{"formula": "4H-SiC", "sg": "P63mc", "case": "Al on Si's site next to interstitial F, on the hexagonal site of Si, net spin 0 μB at charge 0 and 1 μB at charge -1, in a metastable form at charge 0", "xc": "HSE06", "remark": "one charge is never the lowest (negative U); the carrier changes its orbital on the way; one vibration describes it poorly; such barriers missed their lab check, and real ones can be far lower", "classical capture barrier from the configuration-coordinate curves (hole capture at charge -1) [eV]": 0.00}